Co4Ni3Pt3 [Cmmm] | r2SCAN | density of states N(E) averaged over approximately E$_{F}$ ± 0.4 eV 0.822 states/eV per atom | spin polarization P close to the Fermi level -64.04 % | polycrystalline shear modulus in the Voigt-Reuss-Hill approximation 87.76 GPa | Young's modulus (Voigt–Reuss–Hill average) 233.1 GPa | maximum local spin moment 2.098 Bohr magnetons | alloy formation enthalpy from the I4/mmm parent compounds Co$_{2}$Pt$_{3}$ and Co$_{2}$Ni$_{3}$ -28.58 meV per atom